Computed values

We ran DFT-r2SCAN on an O atom (bonded to 1 In and 2 Ga; 3.46 Å from the defect) at an O vacancy holding one H (charge +1; as H on metal; the missing O was bonded to 2 Ga and 1 Zn; nearest metals Ga at 1.9 Å, Zn at 2.4 Å, Ga at 2.9 Å, Ga at 3.0 Å and In at 3.5 Å) in amorphous InGaZnO$_4$ (remark: not checked against measurements; a learned potential made the glass; without the cell's charged background, about 0.2 eV higher per unit of positive charge; with the core hole its sign may differ) and found that its initial-state ΔBE(O 1s) vs. the O mean in the defect-free film is -0.24 eV and its ΔE$_B$(O 1s, initial state) with respect to the same site in the defect-free cell is -0.04 eV.